Calculated properties

1. C$_2$F$_5$COF(g) dissociating to C$_2$F$_5$(g) and FCO(g), parent molecule: pentafluoropropionyl fluoride: ωB97M-V//ωB97X-D3(BJ) (remark: not checked against measurements) bond dissociation energy (BDE) at 0 K 3.74 eV
2. Cl atom loss from gaseous SiF$_2$Cl to form SiF$_2$: ωB97M-V//ωB97X-D3(BJ) (remark: not checked against measurements) bond dissociation energy (BDE) at 0 K 2.47 eV
3. WCl$_5$(AsH$_3$)(g) dissociating to WCl$_5$(g) and AsH$_3$(g): ωB97M-V//ωB97X-D3(BJ) (remark: not checked against measurements) bond dissociation energy (BDE) at 0 K 0.48 eV
4. gas-phase dissociation InH2(OMe) → InH2 + OCH3: ωB97M-V//ωB97X-D3(BJ) (remark: not checked against measurements) bond dissociation energy (BDE) at 0 K 3.29 eV
5. gas-phase dissociation Zr(CH2tBu)Cl3 → Zr(CH2tBu)Cl2 + Cl: r2SCAN-D4//ωB97X-D3(BJ) (remark: not checked against measurements) bond dissociation energy (BDE) at 0 K 5.13 eV
6. O atom loss from gaseous Ge(O)H$_2$ to form GeH$_2$: CCSD(T)//ωB97X-D3(BJ) (remark: not checked against measurements) bond dissociation energy (BDE) at 0 K 4.63 eV
7. gas-phase dissociation Zr(NCO)(OMe)3 → Zr(OMe)3 + NCO: ωB97M-V//ωB97X-D3(BJ) (remark: not checked against measurements) bond dissociation energy (BDE) at 0 K 5.23 eV
8. gas-phase dissociation AsH2(SiMe3) → AsH(SiMe3) + H: CCSD(T)//ωB97X-D3(BJ) (remark: not checked against measurements) bond dissociation energy (BDE) at 0 K 3.11 eV
9. the gas-phase dissociation CrF3 → CrF2 + F: CCSD(T)//ωB97X-D3(BJ) (remark: not checked against measurements) bond dissociation energy (BDE) at 0 K 4.70 eV
10. Cl atom loss from gaseous Ta(GeH$_3$)Cl$_4$ to form Ta(GeH$_3$)Cl$_3$: ωB97M-V//ωB97X-D3(BJ) (remark: not checked against measurements) bond dissociation energy (BDE) at 0 K 3.78 eV
11. gas-phase dissociation GeMe3(SiMe3) → GeMe3 + SiMe3: PBE0-D3(BJ)//ωB97X-D3(BJ) (remark: not checked against measurements) bond dissociation energy (BDE) at 0 K 3.16 eV
12. the gas-phase dissociation W(CO)2(PH3) → W(CO)(PH3) + CO: B2GP-PLYP-D3(BJ)//ωB97X-D3(BJ) (remark: not checked against measurements) bond dissociation energy (BDE) at 0 K 3.07 eV
13. Br atom loss from gaseous CH$_3$Br to form CH$_3$: CCSD(T)//ωB97X-D3(BJ) (remark: not checked against measurements) bond dissociation energy (BDE) at 0 K 2.90 eV
14. gas-phase dissociation Hnacnac → CH3NHCCHC(CH3)NCH3 + CH3, parent molecule: N,N'-dimethyl-2,4-pentanediimine (enamine): B2GP-PLYP-D3(BJ)//ωB97X-D3(BJ) (remark: not checked against measurements) bond dissociation energy (BDE) at 0 K 4.23 eV
15. gas-phase dissociation BH2(NEtMe) → BH(NEtMe) + H: PBE0-D3(BJ)//ωB97X-D3(BJ) (remark: not checked against measurements) bond dissociation energy (BDE) at 0 K 4.34 eV
16. Br atom loss from gaseous SbF$_2$Br to form SbF$_2$: ωB97M-V//ωB97X-D3(BJ) (remark: not checked against measurements) bond dissociation energy (BDE) at 0 K 2.93 eV